According to r2SCAN+rVV10, a ZrRh₃B(2 2 1) slab (Pm3̄m) has a surface energy γ of 2.68 J m⁻².
At the DFT-r2SCAN level, a Sc₆Te₂Se(1 0 1) slab (C2/m) shows a surface energy γ of 0.91 J m⁻².
According to DFT-r2SCAN, a Cu₅Sn₇(2 1 1) slab (I4mm) (remark: perhaps lowered by a distortion) has a surface energy γ of 0.43 J m⁻².
At the DFT-r2SCAN level, an AgAlSnSe₄(1 0 1) slab (I4̄) shows a surface energy γ of 0.43 J m⁻².